{"compound": "Ti2Pd4In3", "space_group": "C2/m, no. 12", "method": "r²SCAN", "bulk modulus B [GPa]": 123}
{"compound": "LaNi2Si2N", "space_group": "I4/mmm, no. 139", "method": "r²SCAN", "bulk modulus B [GPa]": 156}
{"compound": "Sc3Rh2IrSn3", "space_group": "P-62m, no. 189", "method": "r²SCAN", "bulk modulus B [GPa]": 130}
{"compound": "Mg14VZn", "space_group": "P-6m2, no. 187", "method": "r²SCAN", "bulk modulus B [GPa]": 44}
{"compound": "HfPt6Ga", "space_group": "P4/mmm, no. 123", "method": "r²SCAN", "bulk modulus B [GPa]": 241}
{"compound": "Sc8P3Te4Se", "space_group": "R-3m, no. 166", "method": "r²SCAN", "bulk modulus B [GPa]": 81}
{"compound": "La3Mn2Sb3O14", "space_group": "R-3m", "method": "r2SCAN+U", "bulk modulus B [GPa]": 163}
{"compound": "Sr2Ag7Sn", "space_group": "P-4m2", "method": "r²SCAN", "bulk modulus B [GPa]": 57}
{"compound": "Nb3CrGa2C2", "space_group": "P3m1, no. 156", "method": "r²SCAN", "bulk modulus B [GPa]": 175}
{"compound": "BiSnBS4", "space_group": "P2_1, no. 4", "method": "r2SCAN+rVV10", "bulk modulus B [GPa]": 24}
{"compound": "Zr2MoB2", "space_group": "P4/mbm, no. 127", "method": "r²SCAN", "bulk modulus B [GPa]": 199}
{"compound": "Ni5Zn2Ga", "space_group": "I4/mmm, no. 139", "method": "r²SCAN", "bulk modulus B [GPa]": 186}
{"compound": "Ba3In2As4", "space_group": "Pnnm", "method": "r2SCAN+rVV10", "bulk modulus B [GPa]": 40}
{"compound": "Li5NBr2", "space_group": "Immm, no. 71", "method": "r²SCAN", "bulk modulus B [GPa]": 28}
{"compound": "SrTa2O6", "space_group": "P-31m, no. 162", "method": "r²SCAN", "bulk modulus B [GPa]": 105}
{"compound": "La4SiBi2", "space_group": "I-42d", "method": "r2SCAN+rVV10", "bulk modulus B [GPa]": 50}